Calculated properties

According to DFT (PBEsol), Ti2Rh in I4/mcm has a volume of 15.9 Å³ per atom.
According to PET-MAD-S 1.6 (machine-learned potential), Mg4S2SeTe in P3m1 has a volume of 26.1 Å³ per atom.
At the rev-vdW-DF2 level, Sn2Hf4C3Ge3 in P3m1 shows a volume of 20.2 Å³ per atom.
According to PET-OMat-S (machine-learned potential), In2Ga3As3Sb2 in R3m has a volume of 28.7 Å³ per atom.